We ran HSE06 on PbSn₃Cs₄Sb₄ (space group P3m1, no. 156) (-2.4% equibiaxial strain in (101̄0), other strain components zero) and found that its min. optical phonon freq. at Γ (imag. as negative) is 31.16 1/cm. When ScGa4AlAs6 (space group P3m1) is calculated with PET-OMAD-S (machine-learned potential), the formation enthalpy is -0.40 eV atom⁻¹. We ran PBEsol on MgNaRbO₂ (space group C2/c, no. 15) (at 10 gigapascals) and found that its calculated minimum direct energy gap is 3.420 eV. When GeSi₄C₅ (space group I4̄m2, no. 119) is calculated with mBEEF, the direction-averaged hole mass mh (harmonic mean) is 0.469 mₑ.